Computed values

Task: estimate the r2SCAN+rVV10 result for the etch step (*F)2(*O)2(*OH)Zn → the surface without it + ZnF2(g) (ZnF2 leaving; once the site has reacted with 2 HF) on bare amorphous InGaZnO4 (1.16 nm² cell) (remark: one patch of a glass that a learned potential made; other bonds change too).
Answer: zero-point correction to the reaction energy (to the separated products) -0.03 eV